O vacancy near the interface of SiO$_2$ on 4H-SiC, polar (0001)/(000-1) faces, 5.0 Å into a-SiO$_2$ from interface 1 (a-SiO$_2$ on Si-face (0001) 4H-SiC), 2 Si neighbors | HISS (remark: one site in one model; the same calculation in HSE06 missed its lab check) | transition level above valence band of 4H-SiC (+2/0) 0.39 eV